First-principles data

With r²SCAN, we obtain for Hf₂PdZn (No. 225) a bulk modulus K of 142 GPa. With r2SCAN+rVV10, we obtain for Mo4SeTe7 (P3m1) (-3.6% biaxial strain in the (0001) plane) (remark: doubtful: two programs disagree under rev-vdW-DF2) a hole effective mass (harmonic mean over directions) of 0.969 m_0. With r2SCAN+rVV10, we obtain for SnNS3 (R-3) a volume per atom of 20.0 Å³/atom. With HSE06+D3(BJ), we obtain for 18R-SnSe2 (R-3m) (at 2 GPa) a computed band gap of 1.06 eV. In experiments on SnSe2 (P-3m1), the band gap is 1.0 eV (n-type).